{"formula": "Ca2Bi2O2S3", "sg": "C2/m", "xc": "r2SCAN shifted to the HSE06 gap", "calculated absorption onset relative to the band gap [eV]": 0.09, "direct absorption edge (α = 10 μm⁻¹) [eV]": 3.14, "α_dir(589 nm) [per μm]": 0.00, "ideal solar cell efficiency η (thickness L = 0.5 μm, direct absorption) [%]": 13.2}
{"formula": "Na4AlSbO6", "sg": "C2", "xc": "DFT-r2SCAN", "nearest-neighbour Al–O distance [Å]": 1.97, "nearest-neighbour Sb–O distance [Å]": 2.01, "nearest-neighbour Na–O distance [Å]": 2.24}
{"formula": "tetragonal Ba₂InNRh", "sg": "P4/mmm", "xc": "r2SCAN+rVV10", "bare conduction-electron plasma energy E_p [eV]": 3.38, "ħω of the lowest plasmon [eV]": 10.17, "localised surface plasmon Q factor (−ε_1/ε_2) for 633 nm light": 0.72, "α_s (opaque sample) [%]": 40, "daylight transmission at 10 nm thickness [%]": 46, "interband ε_2 averaged over 800–2500 nm": 35}
{"formula": "trigonal CrI₆RbV", "sg": "P312", "xc": "r2SCAN+U+rVV10", "magnetic polarization J [T]": 0.19}
{"formula": "orthorhombic Bi₂Pt₃Sb", "sg": "Cmcm", "xc": "DFT-r2SCAN", "nearest-neighbour Pt–Sb distance [Å]": 2.74, "shortest Pt–Pt distance [Å]": 2.77, "nearest-neighbour Pt–Bi distance [Å]": 2.88}
{"formula": "tetragonal BIrMgRh₂", "sg": "P4/mmm", "xc": "DFT-r2SCAN", "DOS(E_F) [per eV per atom]": 0.49}
{"formula": "monoclinic GaSc₃Te₂", "sg": "C2/m", "xc": "DFT-r2SCAN", "Im ε_inter at ħω = 0.5 eV": 22, "Im ε_inter at ħω = 0.75 eV": 23, "Im ε_inter at ħω = 1 eV": 22, "Im ε_inter at ħω = 1.25 eV": 18, "Im ε_inter at ħω = 1.5 eV": 16, "Im ε_inter at ħω = 2 eV": 11}
{"formula": "Mg4Pd15Sb", "sg": "P4/mmm", "xc": "DFT-r2SCAN", "Drude plasma frequency [eV]": 3.85, "RMS Fermi velocity [×10⁵ m/s]": 3.41, "resistivity–mean free path product (ρλ) [×10⁻¹⁶ Ω m²]": 14.4, "lowest free-carrier plasma energy [eV]": 3.53, "highest plasma frequency ω_p in any direction [eV]": 4.00, "ρλ along the most favorable axis [×10⁻¹⁶ Ω m²]": 13.2}
{"formula": "tetragonal Mn₆PtRu", "sg": "P4/mmm", "xc": "DFT-r2SCAN", "d ln M/d ln V": 0.69, "inverse volume compressibility [GPa]": 126}
{"formula": "La4GeAs2", "sg": "I-42d", "xc": "r2SCAN+rVV10", "wavelength of the reflectance dip [nm]": 600, "reflectance R(λ_dip) [%]": 31}
{"formula": "tetragonal As₄CuZr₂", "sg": "P4̄m2", "xc": "DFT-r2SCAN", "ρλ product along the least favorable axis [×10⁻¹⁶ Ω m²]": 112}
{"formula": "tetragonal Co₄Fe₃Zn", "sg": "P4/mmm", "xc": "DFT-r2SCAN", "mean net atomic charge of Fe from Bader analysis [e]": 0.27, "mean net atomic charge of Co from Bader analysis [e]": -0.24, "mean net atomic charge of Zn from Bader analysis [e]": 0.12}
{"formula": "monoclinic Ba₃In₂Rh₄", "sg": "C2/m", "xc": "DFT-r2SCAN", "Re(ε) at 633 nm": 0.16, "imaginary part of the dielectric constant at a wavelength of 633 nm": 15}
{"formula": "orthorhombic AuSr", "sg": "Cmcm", "xc": "DFT-r2SCAN", "bare conduction-electron plasma energy E_p [eV]": 4.45, "lowest unscreened intraband plasma energy over electric-field directions [eV]": 3.75, "ħω of the lowest plasmon [eV]": 2.34, "width Δ(ħω) of the transparency band above the plasmon [eV]": 0.00, "localised surface plasmon Q factor (−ε_1/ε_2) for 633 nm light": 0.79, "α_s (opaque sample) [%]": 43}
{"formula": "trigonal Ba₃CdO₉Re₂", "sg": "P3̄m1", "xc": "DFT-r2SCAN", "effective mass of holes in the a–b plane [m_e]": 1.6, "effective hole mass along the crystallographic c axis [m_e]": 19}
{"formula": "monoclinic F₆PdRb₃", "sg": "P2₁/c", "xc": "DFT-HSE06", "calculated band gap [eV]": 2.99}
{"formula": "MnAlB", "sg": "C2/m", "xc": "DFT-r2SCAN", "single-crystal elastic constant C11 [GPa]": 424, "single-crystal elastic constant C12 [GPa]": 32.5, "single-crystal elastic constant C13 [GPa]": 85.5, "single-crystal elastic constant C22 [GPa]": 240, "single-crystal elastic constant C23 [GPa]": 85.0, "single-crystal elastic constant C33 [GPa]": 269}
{"formula": "tetragonal Fr₂RbTaTe₄", "sg": "I4̄2m", "xc": "r2SCAN+rVV10", "effective mass of electrons [m_e]": 0.89}
{"formula": "monoclinic CoK₂Ni₂O₆", "sg": "C2/m", "xc": "r2SCAN+U", "DOS effective mass m_d* of the conduction band [m_e]": 11, "effective density of states for electrons at T = 300 K [cm⁻³]": 9.5e+20, "spacing of the two lowest conduction bands in the spin channel of the CBM [eV]": 0.30, "hole mass [m_e]": 2.8, "DOS effective mass m*_DOS (holes) [m_e]": 3.5, "effective density of states in the valence band at 300 K [cm⁻³]": 1.7e+20}
{"formula": "monoclinic Au₁₁BaSn", "sg": "C2/m", "xc": "DFT-r2SCAN", "Drude plasma frequency [eV]": 4.32, "RMS Fermi velocity [×10⁵ m/s]": 7.67, "resistivity–mean free path product (ρλ) [×10⁻¹⁶ Ω m²]": 21.2, "lowest free-carrier plasma energy [eV]": 3.83, "highest plasma frequency ω_p in any direction [eV]": 4.74, "ρλ along the most favorable axis [×10⁻¹⁶ Ω m²]": 17.9}
{"formula": "orthorhombic CrCuF₆K", "sg": "Pnma", "xc": "r2SCAN+U", "highest spin moment in any atom-centred sphere [μB]": 2.39, "energy change from the most favourable altermagnetic order to the most favourable competing order [meV per magnetic atom]": -4.4}
{"formula": "monoclinic FeMgO₅P", "sg": "Cc", "xc": "r2SCAN+U", "main component V_zz of the EFG tensor at P [×10²¹ V/m²]": -0.77, "EFG asymmetry (P)": 0.71}
{"formula": "Ti2TaO6", "sg": "P42nm", "xc": "DFT-HSE06", "calculated band gap [eV]": 1.52}
{"formula": "C8H16LiNO", "sg": "P-1", "xc": "r2SCAN+rVV10", "distance to the convex hull [meV atom⁻¹]": 214, "cohesive energy E_c [eV atom⁻¹]": 4.18, "density [g cm⁻³]": 1.09}
{"formula": "triclinic C₂₄H₃₁KN₄O₁₆", "sg": "P1̄", "xc": "r2SCAN+rVV10", "distance to the convex hull [meV atom⁻¹]": 407, "cohesive energy E_c [eV atom⁻¹]": 4.57, "density [g cm⁻³]": 1.58}
{"formula": "monoclinic Pd₃RhZr₄", "sg": "Pm", "xc": "DFT-r2SCAN", "bare conduction-electron plasma energy E_p [eV]": 2.91, "lowest unscreened intraband plasma energy over electric-field directions [eV]": 2.73, "ħω of the lowest plasmon [eV]": 14.21, "localised surface plasmon Q factor (−ε_1/ε_2) for 633 nm light": 0.03, "α_s (opaque sample) [%]": 44, "daylight transmission at 10 nm thickness [%]": 25}
{"formula": "triclinic LaMo₄O₁₄Y₃", "sg": "P1̄", "xc": "r2SCAN+U", "effective density of states in the valence band at 300 K [cm⁻³]": 1e+20, "ΔE to next VB (same spin) [eV]": 0.14, "splitting between the highest spin-up and highest spin-down valence states [eV]": 2.04}
{"formula": "monoclinic H₄O₈P₂RbTl", "sg": "P2₁", "xc": "DFT-r2SCAN", "number of electrons in occupied 1s states per H atom": 0.4, "band center ε_1s − E_VBM of occupied H states [eV]": -7.63, "number of electrons in occupied 3p states per P atom": 1.1, "band center ε_3p − E_VBM of occupied P states [eV]": -5.17, "number of electrons in occupied 2p states per O atom": 5.0, "band center ε_2p − E_VBM of occupied O states [eV]": -2.87}
{"formula": "monoclinic C₃H₄N₆O", "sg": "P2₁/c", "xc": "DFT-HSE06", "calculated band gap [eV]": 4.20}
{"formula": "orthorhombic HfMg₂Zn₆", "sg": "Immm", "xc": "DFT-r2SCAN", "shortest Zn–Zn distance [Å]": 2.57, "nearest-neighbour Mg–Zn distance [Å]": 2.75, "nearest-neighbour Hf–Zn distance [Å]": 2.87}
{"formula": "tetragonal GaMg₂Ru₂", "sg": "P4/mbm", "xc": "DFT-r2SCAN", "L* value": 80, "a* coordinate in CIELAB color space": -1, "CIELAB b* (+ yellow, − blue)": 12, "chroma in the CIE L*a*b* colour space": 12}
{"formula": "rhombohedral ordered Ga₀.₂Al₀.₈", "sg": "R3̄m", "xc": "DFT-r2SCAN", "enthalpy of formation [eV atom⁻¹]": 0.04}